MgZrBi in P4/nmm by r2SCAN, with independent particles => film extinction coefficient at 193 nm 2.39, optical constant n of the film at a wavelength of 193 nm 0.93, thickness needed to block 193 nm light to OD 3 47 nm
Sn4GeTe4Se in R3m by HSE06+D3 => formation enthalpy -0.28 eV atom⁻¹
Ba4In2O in I41/amd by r²SCAN => density ρ 5.64 g/cm^3, energy above the convex hull of competing phases 10 meV per atom, atomization energy per atom 3.41 eV atom⁻¹, DOS at the Fermi level 0.07 per eV per atom
Pr2Ga2Ge in Cmcm by r²SCAN => G 52 GPa, Young's modulus E 126 GPa